Computed values

When Ta-for-Hf substitution at the (010)-plane 180° ferroelectric domain wall in o-phase (Pca2_1) Hf0.5Zr0.5O2 (for a defect in the +1 charge state at (0, 0, 0) of the nonpolar parent cell, one per 53 Å² of wall, cation layers alternating along c, tetragonal distortion inverted, polar layers in registry, Pbca-like wall advancing as O moves through the cation plane) is calculated with r2SCAN on r2SCAN+rVV10 geometries (remark: not checked against measurements; uncorrected for its images' field, which can attract the wall), the energy barrier for the domain wall to step through the defect in the easier direction is 0.859 eV, the Eb (wall step through the defect, harder direction) is 0.862 eV, the overall energy barrier for the domain wall to pass the defect, easier direction is 0.902 eV and the maximum cumulative energy rise as the domain wall passes the defect, harder direction is 0.903 eV.

We ran HSE on molecular N2 at an interstitial site in a-Ga-Zn-O (Ga:Zn atomic ratio 1:2) (at the edge of a void, where it stays intact as N2 at net charge 0, neither N attached to a metal, electron chemical potential at the CBM, N2 gas reservoir) (remark: a learned potential made the glass; not checked against measurements; without dispersion; one site in one model) and found that its formation energy in charge state 0 is 0.24 eV.

When off-center substitutional Ni at the Sc site in Al3Sc (Pm-3m, no. 221) is calculated with r²SCAN, the relaxation volume V_rel calculated with a supercell of 216 lattice sites is -5.4 Å³, the d_min(defect–Al) is 2.40 Å, the Ni defect-atom offset from the site center, Δr is 0.80 Å and the Bader charge of the Ni defect atom is -2.16 e.

We ran GGA-PBEsol on a B-on-N substitution (BN) in wurtzite AlN (q = +4, B displaced from the lattice site on relaxation, similar to a vacancy–interstitial complex) and found that its B–Al distance (4th nearest Al among the neighbors of B and of its original site) is 2.88 Å, its stretching constant k(B–Al) for the 4th nearest Al among atoms neighboring B or its starting site is 0.1 eV/Å², its B–Al distance (5th nearest Al among the neighbors of B and of its original site) is 4.12 Å and its stretching constant k(B–Al) for the 5th nearest Al among atoms neighboring B or its starting site is 1.8 eV/Å².

We ran r2SCAN on r2SCAN+rVV10 geometries on the adsorbed product of the step O-H* + Ru(EtCp)(dmpd) → O-Ru(EtCp)* + Hdmpd (dmpd = 2,4-dimethylpentadienyl) on hydroxylated (-111) face of monoclinic-phase HfO2 bearing 2.3 terminal and 2.3 bridging OH groups per square nanometer (0.76 nm⁻² coverage) (remark: the product may have lower forms) and found that its change in the vacuum energy level from the adsorbate-free to the adsorbate-covered surface is -0.51 eV.

We ran r2SCAN+rVV10 on the polar Pca2₁ phase of Hf0.5Zr0.5O2 with 12.5 cat.% Al and compensating vacancies on 3.12% of O sites (single-domain (111) epitaxial film at 0% in-plane biaxial strain, single Hf14Zr14Al4O62 SQS, 1 ∥ long axis, 3 ∥ polarization defined relative to the fluorite phase) (remark: not checked against measurements; the polar phase is strongly distorted; a more distorted form of the stress-free polar phase is lower; linear only in small strains) and found that its piezoelectric modulus d33,f of a laterally clamped film along the surface normal is -5.01 pm/V.

When the reaction P=O + H2O → P(OH)-OH of one molecule with one P=O bond in BPSG (Si28B6P4O75 model, Si:B:P = 14:3:2) (averaged over 3 representative bonds) is calculated with r2SCAN+rVV10 (remark: barely checked against measurements; the glass is a bond-switching model; probably about 0.2 eV too low, to judge by coupled cluster on molecules), the barrier height ΔE‡ relative to the infinitely separated molecule and glass is 0.85 eV.

We ran ωB97M-V/SMD//B3LYP-D4 with no outer waters on [CrO3(O2)]²⁻(aq) (tetrahedral, singlet, ligand bound by 1 O; ligand, in any protonation state: peroxide) and found that its Cr–O(ligand) Wiberg bond index is 0.82, its smallest Wiberg bond order between Cr and an oxo ligand is 1.45 and its largest Wiberg index of the Cr–oxido bonds is 1.53.